Calculated properties

[HISS] an O vacancy with added F near the interface of amorphous Al2O3 on β-Ga2O3(-201), 0.7 Å into the amorphous Al2O3 from interface 2 (remark: one site in one model; a lower structure may be missing; not checked against measurements): binding energy (positive if bound) relative to a free F atom (Fermi level at the VBM of β-Ga2O3) = 1.84 eV, binding energy (positive if bound) relative to a free F atom (Fermi level at mid-gap of β-Ga2O3) = 4.52 eV
[binary-encounter-Bethe (BEB) theory on Hartree-Fock orbitals with an ωB97M-V threshold] gaseous AsPhCl2, name: dichloro(phenyl)arsine (remark: this method missed its lab check): maximum total electron-impact ionization cross section = 21.5 Å²
[rev-vdW-DF2] H2 adsorbed on Ru(0001) already carrying 2.9 PF3 adsorbates per square nanometre, simulation cell of 1.02 nm² in the surface plane: sum of net atomic Bader charges over the adsorbate = -0.03 e, change in work function due to adsorption = -0.12 eV, maximum harmonic vibrational wavenumber of the adsorbate = 2338 cm-1
[r²SCAN+rVV10 with PBEsol's Born charges and ε∞] Ruddlesden-Popper Ca4Hf3O10, (001) film at +2% biaxial strain, space group P21/c, the ideal Ruddlesden-Popper cell's axes a ≤ b, single domain at 0 K and fixed strain (remark: not checked against measurements; the Ruddlesden-Popper cell can't hold tilts that may lower it): ΔD/(ε0 ΔE) normal to the film between E = ±1 MV/cm = 19.2, out-of-plane polarization change ΔP⊥ under an applied field of 1 MV/cm = 1.61 μC/cm2, stored energy density at an out-of-plane field of 1 MV/cm = 0.80 J/cm³
[PBEsol on rescaled r²SCAN geometries] Ti2AlN (P63/mmc), interstitial B, most stable site, B next to 3 Al and 6 Ti, B taken from α-rhombohedral B (remark: not checked against measurements): solution energy E_sol excluding zero-point energy = 1.01 eV
[r²SCAN+rVV10] diamond(111), with one H on each top C atom, after replacing 4.6 H per nm² by F, lateral cell area of 0.88 nm²: mean Bader charge before modification of surface C bonded to 1 F of the added atoms = 0.02 e, mean Bader charge of surface C bonded to 1 added F, after modification = 0.49 e, average backbond length to C before the modification for surface C bound to 1 of the added F (intact backbonds only) = 1.532 Å, average backbond length to C after the modification for surface C bound to 1 of the added F (intact backbonds only) = 1.530 Å
[PBEsol on HSE06 geometries] cubic In2O3, Mo_{In}-Vac_{In} complex, charge +1, spin 1/2, on the In site with 6 O at a mean 2.18 Å and the In site with 6 O at a mean 2.19 Å, about C1 symmetry, nucleus: In with 6 O at 2.11 to 2.22 Å, 2.16 Å from the atom with the most spin (remark: this charge is never the stable one): ¹¹⁵In nuclear quadrupole coupling constant = -101 MHz, atomic spin population (Voronoi partitioning) = -0.005 electrons
[LAK on r²SCAN geometries] amorphous ternary oxide containing indium and gallium in a mole ratio of 1 to 1, H atom (neighbours Ga at 1.74 Å (which has 4 O), In at 1.91 Å (5 O); nearest O at 2.36 and 2.38 Å) at interstitial H (charge -1; as H on metal; nearest metals Ga at 1.7 Å, In at 1.9 Å, Ga at 2.9 Å, Ga at 3.0 Å and In at 3.5 Å) (remark: such values missed their lab check, which had only other elements; a learned potential made the glass; usually not the lowest form at this charge): C_Q(²H) = 0.044 MHz, asymmetry parameter of the nuclear quadrupole interaction = 0.68
[G0W0@ωB97X-D3(BJ)//ωB97X-D3(BJ)] gaseous GaCl, name: gallium monochloride: vertical ionization energy from occupied level 1 (counted from the HOMO, degenerate levels as one) = 9.9 eV
[DFT-r2SCAN] a-InGaZnO (In:Ga:Zn = 3:1:1), O atom (bonded to 2 In and 1 Ga; 2.59 Å from the defect) at interstitial H (charge -1; as H on metal; nearest metals In at 1.8 Å, In at 2.3 Å, In at 2.7 Å, In at 3.0 Å and Ga at 3.2 Å) (remark: such values missed their lab check; a learned potential made the glass; usually not the lowest form at this charge): ¹⁷O C_Q = 5.33 MHz, asymmetry parameter of the nuclear quadrupole interaction = 0.46
[r²SCAN+rVV10] hydroxylated MgO(111), with 13.1 bridging OH per nm², band of the bend of OH bonded to three Mg (mixed with the bend of OH bonded to Hf and three Mg; the 4th highest in wavenumber of 4 such; 6 modes per cell) at the reacting site after the step O-H* + Hf(NMe2)4 → O-Hf(NMe2)3* + HNMe2, 0.9 nm² cell (remark: such values missed their lab check in r2SCAN+rVV10; the product may have lower forms; less sure, as it couples to atoms that were held): intensity-weighted band centre (harmonic) = 606 cm-1, harmonic wavenumber ν̃ of the deuterated analogue (D instead of H) = 501 cm-1
[r²SCAN+rVV10] isolated Y atom on a single WSe2 layer (remark: this method missed its lab check on barriers): activation energy for adatom hopping along the easiest direction = 0.515 eV